Simulation summary

crystal; symmetry; case; functional; remark; substitution energy [eV]
ordered W₀.₅Mo₀.₅SSe; No. 31; Sc substitutional on W (ScW), 1 out of 4; MACE-MPA-0 (machine-learned potential); doubtful: it includes the strain energy of another functional's geometry; -1.15
Nb-Ni compound NbNi₅; No. 216; W substitutional on Nb (WNb), 1 out of 4; HSE06; -; 1.58
δ-Al₃Ni₂; -; Sc substitutional on Al (ScAl) (6-fold site), 1 out of 18; r2SCAN; -; 0.86
ordered ZnSn₀.₅Ge₀.₅O₃; No. 146; Al substitutional on Zn (AlZn) (site 2 of 2), 1 out of 8; PBEsol; -; -2.90